DFT results

Crystal, Space group, Theory, Bulk modulus [GPa]
AgAsS, Pnma, r²SCAN, 53
LiRh3O6, Cm, r²SCAN, 153
Ga₄La₃Ba, Pmm2, r2SCAN+rVV10, 35
Fr2Pd3Se4, Fmmm, r²SCAN, 20
Ti12N13, P-3m1, r2SCAN+rVV10, 297
GaZn₄Li, P2₁/m, r2SCAN+rVV10, 74
Al₄Co₇Te₂, P4mm, r²SCAN, 102
ordered Hf₀.₅Zr₀.₅NCl, R3m, r²SCAN, 39
AcB6, Pm-3m, GGA-PBEsol, 181
Pd₆Si₂As, P6̄2m, r²SCAN, 173
Pt₁₂FeMg₃, P4/mmm, r²SCAN, 215
Sr₃KN₈, P4/mmm, r2SCAN+rVV10, 63
Fe₉LaSi₄, I4/mcm, r²SCAN, 115
Zr₂CsN₃, P3̄m1, r²SCAN, 134
Bi₄Pb₂InNi₂, Pmn2₁, r²SCAN, 26
TlAlW2O8, P-3m1, r²SCAN, 45